{"compound": "Ag at the (10-11)[1-210] symmetric tilt grain boundary in hcp Ru", "system": "substituting for Ru 1.9 Å from the boundary plane, one solute atom per 0.66 nm²", "method": "DFT-r2SCAN", "remark": "this method missed its lab check", "energy of the segregated solute minus that of the solute on a substitutional site in bulk Ru [eV]": -0.24}